Simulation summary

formula  space group  system  theory  remark  total magnetic moment per atom [μB per atom]
VPbO₃  P4mm  under biaxial strain of +1.5% in the (001) plane  GGA-PBEsol  -  0.00
TiCo  Pm3̄m  -  r²SCAN  doubtful  0.43
Mn₂Cr₂RbO₈  C2/m  -  PBE+U  -  0.85
PtCu₄Co₃  P3m1  -  WC  -  0.61